Computed values

Crystal; Space group; Case; Method; Remark; Result
Cu3Al; Pmmn; 0.2 atomic percent excess aluminum, in the setting with a shorter than b; PBEsol + dilute-defect thermodynamics; the same calculation in r2SCAN missed its lab check on diffusion in compounds; "effective activation energy at 300 °C of diffusion by the Al vacancy, formation plus migration (along a) 2.86 eV; effective activation energy at 300 °C of diffusion by the Cu vacancy, formation plus migration (along a) 1.83 eV; effective activation energy at 300 °C of diffusion by the Cu antisite-vacancy pair, formation plus migration (along a) 3.42 eV; effective activation energy at 300 °C of diffusion by the Cu interstitial, formation plus migration (along a) 3.41 eV"
Ni5Al3; Cmmm; 0.2 atomic percent excess nickel, in the setting with a shorter than b; RPBE + dilute-defect thermodynamics; the same calculation in r2SCAN missed its lab check on diffusion in compounds; "effective activation energy at 300 °C of diffusion by the Al vacancy, formation plus migration (along c) 2.30 eV; effective activation energy at 300 °C of diffusion by the Ni vacancy, formation plus migration (along c) 2.77 eV; effective activation energy at 300 °C of diffusion by the Al antisite-vacancy pair, formation plus migration (along c) 3.56 eV; effective activation energy at 300 °C of diffusion by the Ni interstitial, formation plus migration (along c) 3.60 eV"